chalcopyrite zinc silicon arsenide [No. 122]
functional: DFT (PBEsol)
remark: without LO-TO splitting
top optical phonon: 392 cm-1

monoclinic Ta2CrMn2Fe [No. 12]
functional: DFT (PBEsol)
calculated band gap: 0.00 eV